First-principles data

Calculations on a two-dimensional (2D) nanosheet of Sn₂SeTe with rMS-RPBEl yield an ionization potential (IP) of 3.9 eV.